When cubic La7Al [Fm-3m] (at the lattice parameters of La7In) is calculated with mBEEF, the density of states within about 0.2 eV of the Fermi energy is 1.313 states/eV per atom.

We ran rVV10 on tetragonal V3S2 [I4/mmm] and found that its density of states within about 0.2 eV of the Fermi energy is 0.712 states/eV per atom.

We ran HISS on hexagonal Mo3N [P-6m2] and found that its density of states within about 0.2 eV of the Fermi energy is 0.580 states/eV per atom and its mean Fermi velocity ⟨v_F⟩ is 4.052 10⁵ m/s.

We ran r²SCAN on orthorhombic ordered Hf0.5Zr1.5Ga [Fmm2] and found that its density of states within about 0.2 eV of the Fermi energy is 0.902 states/eV per atom, its direction-averaged Drude plasma frequency is 3.976 eV and its ⟨ρλ⟩ (orientational average) is 12.74 10⁻¹⁶ Ω m².